Calculated properties

Cu in Fm-3m, no. 225, Hf_Cu at the (111) extrinsic stacking fault; r2SCAN (remark: this method missed its lab check); change in fault energy per 1% of sites, estimated for a dilute random solid solution: -3.6 mJ/m²
Ru in P63/mmc, no. 194, Mg solute atom at an Ru lattice site near the I2 SF on (0001); r2SCAN (remark: this method missed its lab check; the reference site may not be converged); change in fault energy per 1% of sites, estimated for a dilute random solid solution: -28.5 mJ/m²